DFT results

When the point defect Ga_Cd (site 6 of 7) in Cd7MgSSe7 (space group P3m1) (substitution level 1/21) is calculated with HSE06 (remark: doubtful: the k-mesh, or the interpolation on it, may be too coarse), the calculated widest gap near the Fermi level is 0.954 eV.